We ran r2SCAN on HSE06 geometries on interstitial H next to interstitial H in MgO [Fm-3m] (charge -1, spin 1/2, about D2h symmetry, nucleus: Mg with 2 H at 1.76 Å and 4 O at 2.03 to 2.14 Å, 1.76 Å from the atom with the most spin, mean of 2 alike) (remark: this charge is never the stable one; the isotropic part lacks core polarization) and found that its isotropic HFCC of magnesium-25 is 6.72 MHz and its ²⁵Mg axial hyperfine parameter b (A∥ = a + 2b) is -0.56 MHz. We ran HSE06 hybrid DFT on a magnesium atom occupying an aluminum lattice site complexed with a vacant aluminum site in corundum (aluminum oxide) (charge -1, spin 1/2, about C1 symmetry, nucleus: Mg with 5 O at 1.90 to 2.07 Å, part of the defect, 3.74 Å from the atom with the most spin) (remark: the ground state is unsure; the isotropic part lacks core polarization) and found that its isotropic HFCC of magnesium-25 is 0.07 MHz and its ²⁵Mg axial hyperfine parameter b (A∥ = a + 2b) is -0.08 MHz. When a magnesium atom occupying a silicon lattice site complexed with a nitrogen atom occupying an oxygen lattice site in quartz (silicon dioxide) [P3221] (charge -1, spin 1, about C1 symmetry, nucleus: Mg with 3 O at 1.84 to 1.86 Å and 1 N at 2.12 Å, part of the defect, 2.12 Å from the atom with the most spin) is calculated with DD-PBE0 on HSE06 geometries (remark: the isotropic part lacks core polarization), the isotropic HFCC of magnesium-25 is 1.34 MHz and the ²⁵Mg axial hyperfine parameter b (A∥ = a + 2b) is -0.41 MHz. When a magnesium atom occupying a silicon lattice site complexed with an oxygen atom occupying a nitrogen lattice site in beta-silicon nitride (charge +1, spin 1, on the N site with 3 Si at a mean 1.74 Å, about C1 symmetry, nucleus: Mg with 3 N at 1.90 to 2.01 Å and 1 O at 1.94 Å, part of the defect, 1.97 Å from the atom with the most spin) is calculated with DD-PBE0 on HSE06 geometries (remark: the isotropic part lacks core polarization), the isotropic HFCC of magnesium-25 is 3.26 MHz and the ²⁵Mg axial hyperfine parameter b (A∥ = a + 2b) is -0.08 MHz. When Mg on Hf's site next to a vacancy of O in monoclinic HfO2 [P21/c] (charge -1, spin 1/2, on the O site with 3 Hf at a mean 2.08 Å, about C1 symmetry, nucleus: Mg with 6 O at 2.03 to 2.33 Å, part of the defect, 4.15 Å from the atom with the most spin) is calculated with HSE06 hybrid DFT (remark: the isotropic part lacks core polarization), the isotropic HFCC of magnesium-25 is -3.60 MHz and the ²⁵Mg axial hyperfine parameter b (A∥ = a + 2b) is -0.46 MHz. We ran HSE06 hybrid DFT on a magnesium atom occupying a titanium lattice site in anatase titania (charge -1, spin 1/2, about C2v symmetry, nucleus: Mg with 6 O at 2.01 to 2.18 Å, part of the defect, 2.18 Å from the atom with the most spin) (remark: this charge is never the stable one; the isotropic part lacks core polarization) and found that its isotropic HFCC of magnesium-25 is 1.48 MHz and its ²⁵Mg axial hyperfine parameter b (A∥ = a + 2b) is -0.26 MHz. We ran r2SCAN on HSE06 geometries on Mg on Zn's site next to interstitial F in InGaZnO4 [P2/m] (Ga and Zn ordered in rows, charge 0, spin 1/2, about C1 symmetry, nucleus: Mg with 1 F at 1.88 Å and 5 O at 1.96 to 2.18 Å, part of the defect, 2.18 Å from the atom with the most spin) (remark: a lower, rearranged state exists; the isotropic part lacks core polarization) and found that its isotropic HFCC of magnesium-25 is 0.93 MHz and its ²⁵Mg axial hyperfine parameter b (A∥ = a + 2b) is -0.35 MHz. We ran PBEsol on HSE06 geometries on a magnesium atom occupying a silicon lattice site complexed with hydrogen at an interstitial site in 4H-silicon carbide [P63mc] (4H polytype, charge 0, spin 1/2, on the quasi-cubic site of Si, about C1 symmetry, nucleus: Mg with 1 H at 1.75 Å and 5 C at 2.00 to 2.60 Å, part of the defect, 2.07 Å from the atom with the most spin) (remark: rough, as it's sensitive to the k-mesh; the isotropic part lacks core polarization) and found that its isotropic HFCC of magnesium-25 is 3.03 MHz and its ²⁵Mg axial hyperfine parameter b (A∥ = a + 2b) is -3.10 MHz. We ran PBEsol on HSE06 geometries on a magnesium atom occupying a gallium lattice site in monoclinic gallium(III) oxide (charge +1, spin 1, on the Ga site with 6 O at a mean 2.00 Å, about C1 symmetry, nucleus: Mg with 6 O at 1.99 to 2.15 Å, part of the defect, 2.15 Å from the atom with the most spin) (remark: the isotropic part lacks core polarization) and found that its isotropic HFCC of magnesium-25 is 1.44 MHz and its ²⁵Mg axial hyperfine parameter b (A∥ = a + 2b) is 0.07 MHz. We ran HSE06 hybrid DFT on a magnesium atom occupying an indium lattice site in c-indium(III) oxide (charge +1, spin 1, on the In site with 6 O at a mean 2.19 Å, about C1 symmetry, nucleus: Mg with 6 O at 2.06 to 2.20 Å, part of the defect, 2.2 Å from the atom with the most spin) (remark: a lower, rearranged state exists; the isotropic part lacks core polarization) and found that its isotropic HFCC of magnesium-25 is 3.25 MHz and its ²⁵Mg axial hyperfine parameter b (A∥ = a + 2b) is 0.10 MHz. When Mg on Si's site in diamond cubic Si [Fd-3m] (charge -1, spin 1/2, about C3v symmetry, nucleus: Mg with 4 Si at 2.49 to 2.66 Å, part of the defect, 2.66 Å from the atom with the most spin) is calculated with HSE06 hybrid DFT (remark: the isotropic part lacks core polarization), the isotropic HFCC of magnesium-25 is 3.52 MHz and the ²⁵Mg axial hyperfine parameter b (A∥ = a + 2b) is -3.13 MHz.